Computed values

With r2SCAN+rVV10, we obtain for the (100) Ag2S2O7 surface (#15) a γ_surf of 0.34 J/m^2.

Calculations on LiZn8InSe7S3 (#10) with r2SCAN+rVV10 yield a K_0 of 52 GPa.

With r2SCAN, we obtain for TlLaGe2O6 (C2/c) a formation energy from the elements of -2.17 eV atom⁻¹.

Calculations on the (010) surface of Sn(SO4)F2 (P21/c) with HSE06, as a correction to r2SCAN+rVV10 yield an ionisation potential at the HSE06 level of 10.89 eV and a hybrid-functional (HSE06) electron affinity at the most stable facet of 6.27 eV.

With r2SCANh, we obtain for Ag15ZnSiP15N32 (#82) a formation energy from the elements of -0.23 eV atom⁻¹.

Calculations on AgTe (silver telluride) (#164) with r2SCAN+D4 yield a net spin moment of 0.00 Bohr magnetons per atom.

Calculations on Ti7O13 (P-1) with r2SCAN+U (remark: the magnetic order is undecided) yield a net spin moment of 0.05 Bohr magnetons per atom.

With r2SCAN+rVV10, we obtain for ScHf3C3 (scandium hafnium carbide) (#10) a V/N of 14.3 Å3/atom.

Calculations on the (001) ThCuGeN surface (#129) with r2SCAN yield a r2SCAN energy change on adsorption of NH3 without dissociation of -0.81 eV.

With r2SCAN+rVV10, we obtain for chalcopyrite ZnSnP2 (I-42d) a formation energy from the elements of -0.27 eV atom⁻¹. Experiment gives ZnSnP2 (I-42d) a formation enthalpy of -86.6 kJ/mol, or -0.224 eV/atom.

With r2SCAN, we obtain for Ba8Hf6O19(O2) (#1) a K_0 of 130 GPa.

Calculations on Tl2SnO3 (thallium tin oxide) (#63) with HSE06 yield a calculated minimum direct energy gap of 2.09 eV and a calculated band gap with SOC of 2.01 eV.

Calculations on Sr4SnTe2 (I-42d) (no spin) with r2SCAN yield a V/N of 36.5 Å3/atom.

With r2SCAN+rVV10, we obtain for MgS2Br4 (#18) a calculated band gap E_g of 2.32 eV.

With HSE06, we obtain for layered hexagonal MgMoN2 a net spin moment of 0.00 Bohr magnetons per atom.

With r2SCAN, we obtain for TiMoC (titanium molybdenum carbide) (#129) a density of 6.93 g/cm³, a formation energy with respect to competing phases of 43 meV atom⁻¹, a cohesion energy of 6.59 eV atom⁻¹ and a density of states at the Fermi level of 0.31 per eV per atom.